Computed values

AM05 run on monoclinic CGeSiSn (Cm), at a pressure of 5 GPa finished: density of states N(E) averaged over approximately EF ± 0.2 eV = 0.324 states/eV per atom
DFT (r2SCAN) run on tetragonal Ba2FeNbO6 (barium iron niobate) (P4/mmm) (remark: not the ground state) finished: density of states N(E) averaged over approximately EF ± 0.2 eV = 0.136 states/eV per atom, spin polarisation near the Fermi level = -48.79 %, largest local magnetic moment (spin contribution) = 3.996 μB
optB88-vdW run on monoclinic Ta2TiW3 (P2/m), (100) biaxial strain, ε = +1.2% finished: density of states N(E) averaged over approximately EF ± 0.2 eV = 1.032 states/eV per atom, energy difference ΔE with respect to the unstrained lattice = 5.077 meV/atom, direction-averaged in-plane stress σip (positive for tension) = 3.802 GPa
DFT-PBE run on NiAs-type CuSn finished: density of states N(E) averaged over approximately EF ± 0.2 eV = 0.333 states/eV per atom, Fermi velocity averaged over the Fermi surface = 11.08 10⁵ m/s, polarization-averaged intraband plasma energy = 8.084 eV, intraband plasma frequency ωp (E ∥ ab) = 8.371 eV, unscreened plasma frequency along c = 7.477 eV, directionally averaged resistivity–mean free path product = 9.086 10⁻¹⁶ Ω m²
DFT-PBE run on monoclinic GeNi2Pd2Si3 (Pm), (010) biaxial strain, ε = -1.2% finished: density of states N(E) averaged over approximately EF ± 0.2 eV = 0.270 states/eV per atom, direction-averaged in-plane stress σip (positive for tension) = -0.898 GPa
DFT (LDA) run on monoclinic Al3Cu (C2/m), +2.4% uniaxial deformation along [100], cell otherwise fixed finished: density of states N(E) averaged over approximately EF ± 0.2 eV = 0.357 states/eV per atom
DFT-PBEsol run on hexagonal TaN (tantalum nitride) (P63/mmc), constrained to the MoN lattice finished: density of states N(E) averaged over approximately EF ± 0.2 eV = 0.270 states/eV per atom
PBE+rVV10L run on monoclinic Ge3PdPt3Si (Pm), (010) biaxial strain, ε = -1.6% finished: density of states N(E) averaged over approximately EF ± 0.2 eV = 0.240 states/eV per atom
PW91 run on cubic Cd3Ge (Fm-3m) (remark: doubtful) finished: density of states N(E) averaged over approximately EF ± 0.2 eV = 0.299 states/eV per atom, Fermi velocity averaged over the Fermi surface = 8.563 10⁵ m/s
DFT-PBE run on orthorhombic TiW (Cmmm), [010], [100] shear strain component = +1.2% finished: density of states N(E) averaged over approximately EF ± 0.2 eV = 1.410 states/eV per atom, Fermi velocity averaged over the Fermi surface = 3.984 10⁵ m/s, energy difference ΔE with respect to the unstrained lattice = 0.569 meV/atom, shear component of the stress tensor = 0.926 GPa
DFT-PBE run on tetragonal Co2NbTi (P4/mmm) finished: density of states N(E) averaged over approximately EF ± 0.2 eV = 0.732 states/eV per atom, Fermi velocity averaged over the Fermi surface = 3.125 10⁵ m/s
rSCAN run on NbTe2 (niobium ditelluride), 2D form, in-plane εxx = εyy = +1.2% finished: density of states N(E) averaged over approximately EF ± 0.2 eV = 0.970 states/eV per atom, energy difference ΔE with respect to the unstrained lattice = 2.531 meV/atom, avg. in-plane σ2D (tension > 0) = 1.073 N/m
DFT-PBE run on Ba2RuSnO6 (P4/mmm), -2% uniaxial strain along [100] finished: density of states N(E) averaged over approximately EF ± 0.2 eV = 0.298 states/eV per atom, spin polarisation near the Fermi level = -65.63 %, largest local magnetic moment (spin contribution) = 1.491 μB, energy difference ΔE with respect to the unstrained lattice = 3.974 meV/atom, uniaxial stress (tension positive) = -4.543 GPa
DFT-PBEsol run on hexagonal AuGeSc (P63mc), (11-20) biaxial strain, ε = +1% (remark: doubtful: the average over energy may be far from the value at the Fermi level itself, and can even change the other way) finished: density of states N(E) averaged over approximately EF ± 0.2 eV = 0.306 states/eV per atom
PW91 run on orthorhombic Mo2W (Fmmm), (001) biaxial strain, ε = +1.5% finished: density of states N(E) averaged over approximately EF ± 0.2 eV = 0.568 states/eV per atom, Fermi velocity averaged over the Fermi surface = 7.334 10⁵ m/s
DFT-PBE run on BiRuO3 (R3m) finished: density of states N(E) averaged over approximately EF ± 0.2 eV = 0.606 states/eV per atom
DFT-PBEsol run on hexagonal Pt5Y (P6/mmm) (remark: doubtful) finished: density of states N(E) averaged over approximately EF ± 0.2 eV = 0.631 states/eV per atom
DFT-PBEsol run on hexagonal MoN2Ti (P-6m2), at a pressure of 3 GPa finished: density of states N(E) averaged over approximately EF ± 0.2 eV = 0.338 states/eV per atom, Fermi velocity averaged over the Fermi surface = 2.059 10⁵ m/s
LAK run on YAl2Si2 (P-3m1), -1.2% uniaxial strain along [1-100] finished: density of states N(E) averaged over approximately EF ± 0.2 eV = 0.306 states/eV per atom
DFT (r2SCAN) run on Mo2N (I41/amd), +1% biaxial strain in the (001) plane finished: density of states N(E) averaged over approximately EF ± 0.2 eV = 0.650 states/eV per atom, energy difference ΔE with respect to the unstrained lattice = 3.472 meV/atom, direction-averaged in-plane stress σip (positive for tension) = 4.908 GPa
DFT-PBEsol run on SbTe4V, 2D form finished: density of states N(E) averaged over approximately EF ± 0.2 eV = 0.530 states/eV per atom, spin polarisation near the Fermi level = 39.86 %, largest local magnetic moment (spin contribution) = 1.201 μB
DFT-PBEsol run on Sn7Si3 (Imm2), -1% biaxial strain in the (001) plane finished: density of states N(E) averaged over approximately EF ± 0.2 eV = 0.501 states/eV per atom, energy difference ΔE with respect to the unstrained lattice = 0.670 meV/atom, direction-averaged in-plane stress σip (positive for tension) = -0.605 GPa
r2SCAN+SOC run on hexagonal MoTe4Ti (P-6m2), (0001) biaxial strain, ε = -1.2% finished: density of states N(E) averaged over approximately EF ± 0.2 eV = 0.243 states/eV per atom
r2SCAN+rVV10 run on ZrMoSe4 (P-6m2), on the lattice of ZrMoS4 finished: density of states N(E) averaged over approximately EF ± 0.2 eV = 0.179 states/eV per atom